Computed values

ordered Rb1.5K0.5SnI6 (P1)
functional: GGA-PBEsol
E_f: -1.1 eV per atom

Nb2WSi6 (C222)
functional: r2SCAN+SOC
E_f: -0.4 eV per atom